{"formula": "single N-for-O substitution in a low-density model of amorphous InGaZnO4 at 4.75 g/cm³", "case": "on a threefold-coordinated O site with Ga (1.83, 1.85 Å) and Zn (1.90 Å) neighbors in the pristine host", "xc": "DD-PBE0", "remark": "a learned potential made the glass; not checked against measurements, and a related check on crystals missed; one site in one model; includes a lasting rearrangement of the glass", "(+/-) level's depth below the conduction band minimum [eV]": 1.50, "(+/-) level relative to the valence band maximum [eV]": 2.64}
{"formula": "substitutional nitrogen impurity (N_O) in an amorphous oxide of In and Zn in the atomic ratio 1:1", "case": "O site, pre-defect nearest-neighbor distances 1.93 Å (Zn), 1.95 Å (Zn), 2.05 Å (In), 2.18 Å (Zn)", "xc": "r2SCAN meta-GGA", "remark": "a learned potential made the glass; not checked against measurements, and a related check on crystals missed; the RPA puts such levels lower in energy; one site in one model; in a larger cell the conduction band may take its electrons", "(+/-) level's depth below the conduction band minimum [eV]": 0.30}
{"formula": "C_B defect in a freestanding h-BN monolayer", "xc": "r2SCAN+rVV10 + SOC", "remark": "the conduction band edge is a weakly bound state; such values missed their lab check", "(+/0) level's depth below the conduction band minimum [eV]": 2.73}